| formula | space group | case | method | enthalpy of formation [eV atom⁻¹] | expt. |
|---|---|---|---|---|---|
| HfN | P63/mmc | started as NiAs type | GGA-PBEsol | -1.6 | HfN (B1, Fm-3m): formation enthalpy -88.2 kcal/mol (298 K) |